DFT results

We ran transition-state theory on rev-vdW-DF2//r2SCAN+rVV10 on (cyclopentadienyl)tris(dimethylamido)hafnium adsorbed on a full inhibitor layer of methanesulfonic acid (bound by MeSO3H + OH* → CH3SO3* + H2O; 3.4 per nm²), less one molecule per cell, on amorphous SiO<sub>2</sub> surface with an OH density of 4.1 nm⁻² (supercell area 1.45 nm², p<sub>gas</sub> = 10 Pa) (remark: not checked against measurements; one patch of a glass that a learned potential made; the slab has a lower form; with estimated vibrations) and found that its log10 θ<sub>eq</sub> of the intact molecule at 250 °C, neglecting reactions is -9.5.